Simulation summary

DFT-r2SCAN gives AlTh₃C₃ [P4/mmm] an EFG Vzz (Al) of -4.56 ×10²¹ V/m², an asymmetry parameter of the electric field gradient at Al of 0.00, an Al NQCC (absolute value) of 16.2 MHz and a highest Al NQR frequency of 4.85 MHz.
r²SCAN+U gives PuBiSrO₆ [P3̄1c] an EFG Vzz (Sr) of 2.18 ×10²¹ V/m², an asymmetry parameter of the electric field gradient at Sr of 0.00, a Sr NQCC (absolute value) of 16.1 MHz, a highest Sr NQR frequency of 2.69 MHz, an EFG Vzz (Bi) of 3.16 ×10²¹ V/m² and an asymmetry parameter of the electric field gradient at Bi of 0.00.
r²SCAN+rVV10 gives SnLa₄PTe₂ [P2/m] an EFG Vzz (Sn) of 1.66 ×10²¹ V/m², an asymmetry parameter of the electric field gradient at Sn of 0.34, an EFG Vzz (P) of -0.56 ×10²¹ V/m² and an asymmetry parameter of the electric field gradient at P of 0.95.
r²SCAN+U predicts that InFe₂BiO₆ [R3] has an EFG Vzz (Bi) of 3.92 ×10²¹ V/m², an asymmetry parameter of the electric field gradient at Bi of 0.00, a Bi NQCC (absolute value) of 40.0 MHz, a highest Bi NQR frequency of 6.67 MHz, an EFG Vzz (In) of 5.45 ×10²¹ V/m² and an asymmetry parameter of the electric field gradient at In of 0.00.
DFT-r2SCAN gives LaNiAs [P63/mmc] an EFG Vzz (La) of -4.33 ×10²¹ V/m², an asymmetry parameter of the electric field gradient at La of 0.00, a La NQCC (absolute value) of 21.6 MHz, a highest La NQR frequency of 4.62 MHz, an EFG Vzz (Ni) of 7.34 ×10²¹ V/m² and an asymmetry parameter of the electric field gradient at Ni of 0.00.
DFT-r2SCAN predicts that La5YAl6 [Immm] has an EFG Vzz (Y) of -1.67 ×10²¹ V/m² and an asymmetry parameter of the electric field gradient at Y of 0.65.
DFT-r2SCAN gives Zn₂As₂O₇ (zinc pyroarsenate) [C2/c] an EFG Vzz (Zn) of 4.99 ×10²¹ V/m², an asymmetry parameter of the electric field gradient at Zn of 0.54, a Zn NQCC (absolute value) of 14.7 MHz, a highest Zn NQR frequency of 4.20 MHz, an EFG Vzz (As) of 12.7 ×10²¹ V/m² and an asymmetry parameter of the electric field gradient at As of 0.33.
DFT-r2SCAN predicts that CuRu₂Nb [P4/mmm] has an EFG Vzz (Nb) of -0.87 ×10²¹ V/m², an asymmetry parameter of the electric field gradient at Nb of 0.00, a Nb NQCC (absolute value) of 6.72 MHz, a highest Nb NQR frequency of 1.12 MHz, an EFG Vzz (Ru) of -4.72 ×10²¹ V/m² and an asymmetry parameter of the electric field gradient at Ru of 0.84.